First-principles data

At the RPBE level, tetragonal titanium aluminide (TiAl) (No. 123) (L1_0 structure, under hydrostatic tension) (remark: not checked against measurements) shows an ideal strength under isotropic triaxial tension (first maximum of the Cauchy stress) of 19.0 GPa and a nominal mean linear strain at the stress peak of 16 %.